Calculated properties

## Sm<sub>2</sub>MoMn<sub>3</sub>Ge<sub>4</sub>(001) surface in No. 6
DFT-r2SCAN results
γ<sub>surf</sub>: 1.17 J/m²

## Al<sub>2</sub>V<sub>2</sub>O<sub>7</sub> in No. 2
DFT-r2SCAN results
modulus of rigidity (G): 116 GPa
Young's modulus: 296 GPa

## AlGe2N3 in Pmn21
DFT-r2SCAN results
net spin moment: 0.00 μB per atom

## LiSc<sub>4</sub>AlS<sub>8</sub> in No. 216
DFT-r2SCAN results
mean atomic volume: 20.7 Å3/atom

## YZrIrO<sub>6</sub> in No. 7
DFT-r2SCAN results
mean atomic volume: 12.3 Å3/atom

## Ba<sub>3</sub>MgTe<sub>4</sub> in No. 10
DFT-r2SCAN results
crystal density: 4.67 g/cm^3
energy relative to the most stable decomposition products: 54 meV per atom
E<sub>coh</sub>: 3.91 eV/atom

## Sc2Ge2SeF13 in P-1
DFT-HSE06 results
calculated band-gap energy: 3.04 eV

## CrTeI in No. 160
DFT-HSE06 results
calculated band-gap energy: 1.31 eV